DFT results

WS3 in Pm-3m, at 3 GPa by rev-vdW-DF2 → crystallographic density Dx 4.707 g cm⁻³, mean nearest-neighbour (NN) spacing 2.311 Å, d_min(W–any atom) 2.311 Å
ordered Hg0.5Zn0.5S in P3m1, No. 156, +3% equibiaxial strain in (11-20), other strain components zero by WC → calculated E_gap 0.00 eV